Calculated properties

We ran r2SCAN+rVV10//rev-vdW-DF2 on W(C<sub>2</sub>H<sub>4</sub>)Cl<sub>5</sub> on the (110) surface of tungsten (remark: the same calculation in rev-vdW-DF2 missed its lab check; some starts fell apart, so it may be short-lived) and found that its E<sub>form</sub> using solid W and CH<sub>4</sub>, HCl and H<sub>2</sub> gases as references is -2.67 eV.
We ran LAK on r2SCAN geometries on an O atom (bonded to 3 Zn; 3.95 Å from the defect) at an O vacancy (charge +2; the missing O was bonded to 1 Ga and 2 Zn; nearest metals Zn at 2.4 Å, Ga at 2.4 Å, Zn at 3.0 Å, Zn at 3.2 Å and Zn at 3.5 Å) in amorphous gallium zinc oxide with an atomic Ga:Zn ratio of 1:2 (remark: such values missed their lab check; a learned potential made the glass) and found that its ¹⁷O quadrupole coupling constant (C_Q) is 3.94 MHz.
When the first transition state in the aqueous cleavage of the Si-O bond of Si(OH)3-OH by H3PO4 (2 further explicit waters, etchant at 1 mol/L, associative path; at this point: Si-O forms) is calculated with ωB97M-V/SMD//B3LYP-D4, the Wiberg bond index of the Si–O bond to the leaving group is 0.67, the intrinsic atomic orbital partial charge on the central silicon atom is 1.91 e, the charge of the departing O atom in the intrinsic atomic orbital basis is -0.87 e and the forming-bond Si–O Wiberg index is 0.27.
We ran CCSD(T)//ωB97X-D3(BJ) on the gas-phase dissociative ionization e⁻ + InBr3(NHMe2) → InBr3⁺ + HNMe2 + 2 e⁻ (remark: not checked against measurements) and found that its thermochemical onset at 0 K is 11.76 eV.